Task: estimate the optB86b-vdW result for Ca4LaO(BO3)3 in Cm, #8.
Answer: isotropic shear modulus 39.2 GPa, isotropic Young's modulus 104 GPa, isotropic Poisson's ratio 0.327, elastic constant C11 154 GPa, elastic constant C12 66.6 GPa and elastic constant C13 83.3 GPa